Simulation summary

When Zn2SeTe (P3m1) (at 0.5 GPa) is calculated with Stillinger-Weber (force field) (remark: without LO-TO splitting), the highest phonon wavenumber at q = 0 (without LO–TO splitting) is 323 1/cm.
When tetragonal Nb2FePtSn2 (I-42d) ((100) in-plane biaxial strain of +3%) is calculated with GGA-PBEsol (remark: without LO-TO splitting), the highest phonon wavenumber at q = 0 (without LO–TO splitting) is 257 1/cm.
When NiAs-type RhBi (P63/mmc) is calculated with GGA-PBEsol (remark: without LO-TO splitting), the highest phonon wavenumber at q = 0 (without LO–TO splitting) is 204 1/cm.
When trigonal Mn2RuC6P6 (P-31m) is calculated with r²SCAN (remark: not the ground state; without LO-TO splitting), the highest phonon wavenumber at q = 0 (without LO–TO splitting) is 1298 1/cm.
We ran r²SCAN on orthorhombic TaW5 (Cmmm) (under uniaxial strain of -3.6% in the [001] direction, other dimensions fixed) (remark: without LO-TO splitting) and found that its highest phonon wavenumber at q = 0 (without LO–TO splitting) is 246 1/cm.
When trigonal Ba2CaTe3 (P-3m1) is calculated with SevenNet-l3i5 (machine-learned potential) (remark: without LO-TO splitting), the highest phonon wavenumber at q = 0 (without LO–TO splitting) is 157 1/cm.
When triclinic MgCdGe2P3As (P1) (uniaxial strain ∥ [010]: +4.5%) is calculated with r²SCAN (remark: without LO-TO splitting), the highest phonon wavenumber at q = 0 (without LO–TO splitting) is 369 1/cm.
We ran GGA-PBEsol on trigonal Lu3As2Bi (P-3m1) (remark: without LO-TO splitting) and found that its highest phonon wavenumber at q = 0 (without LO–TO splitting) is 192 1/cm.
We ran rVV10 on monoclinic Ti2MoS5Se (Cm) (remark: without LO-TO splitting) and found that its highest phonon wavenumber at q = 0 (without LO–TO splitting) is 377 1/cm.
When orthorhombic CsPbBr3 (uniaxial strain ∥ [001]: +0.8%) is calculated with GGA-PBEsol (remark: without LO-TO splitting), the highest phonon wavenumber at q = 0 (without LO–TO splitting) is 145 1/cm.
We ran PET-OMat-S (machine-learned potential) on NbNi5 (P-62m) (remark: without LO-TO splitting) and found that its highest phonon wavenumber at q = 0 (without LO–TO splitting) is 286 1/cm.
When trigonal ordered Rb0.5Li2.5Bi (P3m1) is calculated with SG4 (remark: without LO-TO splitting), the highest phonon wavenumber at q = 0 (without LO–TO splitting) is 426 1/cm.
We ran SevenNet-l3i5+D3(BJ) (machine-learned potential) on rhombohedral Bi2Te3 (R-3m) (+3% uniaxial strain along [11-20]) (remark: without LO-TO splitting) and found that its highest phonon wavenumber at q = 0 (without LO–TO splitting) is 137 1/cm. In experiments on unstrained Bi2Te3 (R-3m), the highest zone-centre phonon is 134 cm⁻¹ (single crystal, 298 K, A1g Raman mode, bulk, Raman spectroscopy).
When monoclinic SrSe4 (C2/c) is calculated with HISS (remark: doubtful: this method may have relaxed the cell to another structure than the given one; without LO-TO splitting), the highest phonon wavenumber at q = 0 (without LO–TO splitting) is 278 1/cm.
When Ta3Mo5 (P-4m2) is calculated with EAM (force field) (remark: without LO-TO splitting), the highest phonon wavenumber at q = 0 (without LO–TO splitting) is 251 1/cm.
We ran r²SCAN on hexagonal YGe2 (P6/mmm) (remark: without LO-TO splitting) and found that its highest phonon wavenumber at q = 0 (without LO–TO splitting) is 200 1/cm.
When hexagonal TaSnSe2 (P-6m2) is calculated with rev-vdW-DF2 (remark: without LO-TO splitting), the highest phonon wavenumber at q = 0 (without LO–TO splitting) is 274 1/cm.
When tetragonal SrTiPt (P4/nmm) is calculated with GGA-PBEsol (remark: without LO-TO splitting), the highest phonon wavenumber at q = 0 (without LO–TO splitting) is 277 1/cm.
When tetragonal CdZrNi2 (P4/mmm) is calculated with SevenNet-l3i5 (machine-learned potential) (remark: without LO-TO splitting), the highest phonon wavenumber at q = 0 (without LO–TO splitting) is 172 1/cm.
When trigonal LaZrCu2Sb2 (P-3m1) is calculated with GGA-PBEsol (remark: without LO-TO splitting), the highest phonon wavenumber at q = 0 (without LO–TO splitting) is 238 1/cm.
When Sc6TeS12 (R-3) is calculated with PET-OMat-S (machine-learned potential) (remark: without LO-TO splitting), the highest phonon wavenumber at q = 0 (without LO–TO splitting) is 322 1/cm.
When orthorhombic Co3Al2Ge2 (Immm) ((100) in-plane biaxial strain of -0.5%) is calculated with r²SCAN (remark: without LO-TO splitting), the highest phonon wavenumber at q = 0 (without LO–TO splitting) is 398 1/cm.
We ran MACE-MPA-0 (machine-learned potential) on hexagonal Ti4Al3 (P6/mmm) (+4.5% shear, axes [1-100] and [0001]) (remark: without LO-TO splitting) and found that its highest phonon wavenumber at q = 0 (without LO–TO splitting) is 413 1/cm.
We ran PET-OMAD-S (machine-learned potential) on PbHgS2 (P3m1) (on the lattice of CdHgS2) (remark: without LO-TO splitting) and found that its highest phonon wavenumber at q = 0 (without LO–TO splitting) is 315 1/cm.